First-principles data

KNbB2O6 [Pmn21] / HSE06 / formation enthalpy -2.60 eV per atom